{"formula": "Ba₄Hf₂O₁₁Sc₂", "sg": "Ima2, No. 46", "xc": "r²SCAN", "D_calc [g/cm³]": 6.61, "energy relative to competing phases [meV/atom]": 42, "crystal binding energy relative to isolated atoms [eV per atom]": 6.68}
{"formula": "Ga7TcSi8O28", "sg": "P2", "xc": "r²SCAN", "cell volume per atom [A^3/atom]": 10.5}
{"formula": "CuAu-type IrNb", "xc": "r²SCAN", "D_calc [g/cm³]": 14.95, "energy relative to competing phases [meV/atom]": -2, "crystal binding energy relative to isolated atoms [eV per atom]": 7.34, "DOS at the Fermi level [per eV per atom]": 0.77, "experimental value": "density = 15.2 g/cm³ (L1_0)"}
{"formula": "KGaBr4", "sg": "R3c", "xc": "HSE06", "theoretical minimum vertical gap between the valence and conduction bands [eV]": 4.91, "theoretical Eg (with SOC) [eV]": 4.76}
{"formula": "CN₄Sr₄", "sg": "Pnma, No. 62", "xc": "r²SCAN+rVV10", "modulus of elasticity in shear [GPa]": 22, "Young's modulus [GPa]": 58}
{"formula": "Y12AgNb3O28", "sg": "P2", "case": "(10-1) surface", "xc": "r²SCAN", "remark": "may be polar", "surface energy σ [J/m2]": 0.97}
{"formula": "rock-salt AsLa", "sg": "Fm3̄m, No. 225", "xc": "r²SCAN", "modulus of elasticity in shear [GPa]": 44, "Young's modulus [GPa]": 109}
{"formula": "Pt₇Ta", "sg": "P4/mmm, No. 123", "xc": "r²SCAN", "modulus of elasticity in shear [GPa]": 95, "Young's modulus [GPa]": 255}
{"formula": "CdBeTe2", "sg": "Pna21", "case": "(110) surface", "xc": "r²SCAN+rVV10", "surface energy σ [J/m2]": 0.42}
{"formula": "As₃Pt₁₀Te₁₇", "sg": "P1̄, No. 2", "xc": "r²SCAN", "D_calc [g/cm³]": 9.67, "energy relative to competing phases [meV/atom]": 50, "DOS at the Fermi level [per eV per atom]": 0.23}
{"formula": "K₂O₉Ti₄", "sg": "P3̄c1, No. 165", "case": "face: (0 0 1)", "xc": "r²SCAN", "remark": "with most of the surface rearranged", "average surface energy of the equilibrium crystal shape [J/m2]": 0.46, "area fraction of the dominant facet family in the Wulff shape [%]": 53, "particle flatness (Wulff model)": 2, "elongation of the equilibrium crystal habit": 1, "sphericity Ψ of the equilibrium particle shape": 0.81, "ΔEf (5 nm particle) [eV per atom]": -3.004}
{"formula": "C₄TiW₃(101̄1) surface", "sg": "R3m, No. 160", "xc": "r²SCAN", "surface energy σ [J/m2]": 3.60}
{"formula": "ordered CdTe₀.₂₅Se₀.₇₅", "sg": "I4̄2m, No. 121", "xc": "HSE06", "theoretical electronic band gap [eV]": 1.43}
{"formula": "Ba3Lu3H2O6F", "sg": "C2", "xc": "r²SCAN", "formation enthalpy [eV per atom]": -3.04}
{"formula": "HoNaSe₂", "sg": "R3̄m, No. 166", "xc": "r²SCAN+rVV10", "modulus of elasticity in shear [GPa]": 31, "Young's modulus [GPa]": 76}
{"formula": "BeCa₂F₄O₄S", "sg": "Amm2, No. 38", "xc": "HSE06", "theoretical minimum vertical gap between the valence and conduction bands [eV]": 8.92}
{"formula": "AgBSe₄Zn₂", "sg": "I4̄2m, No. 121", "xc": "r²SCAN", "magnetization M [μB/atom]": 0.00}
{"formula": "K₂O₆PbTi₂", "sg": "I4/mmm, No. 139", "xc": "DD-r²SCANH with spin-orbit coupling", "DD-r²SCANH direct–fundamental gap difference Eg,dir − Eg [eV]": 0.00}
{"formula": "HfTi2TaNbC5", "sg": "Cm", "xc": "r²SCAN", "magnetization M [μB/atom]": 0.00}
{"formula": "Sc3Mg2Mo6In4C6", "sg": "P-3c1", "case": "(0001) surface, slab: large", "xc": "r²SCAN", "r2SCAN-calculated oxygen adsorption energy ΔE_O [eV]": -0.26}
{"formula": "Cd₂CuGaTe₄", "sg": "I4̄2m, No. 121", "xc": "HSE06+D3", "cell volume per atom [A^3/atom]": 29.7}
{"formula": "BiNi₂Y₅(001) surface", "sg": "I4/mcm, No. 140", "case": "no spin", "xc": "r²SCAN", "vacuum work function [eV]": 3.76}
{"formula": "Cu₄Ni₂Sn₅", "sg": "C2/c, No. 15", "xc": "LDA", "formation enthalpy [eV per atom]": -0.15}
{"formula": "Cd2GaAlAs2S2", "sg": "P21", "xc": "r²SCAN", "D_calc [g/cm³]": 4.65, "energy relative to competing phases [meV/atom]": 14, "crystal binding energy relative to isolated atoms [eV per atom]": 3.21}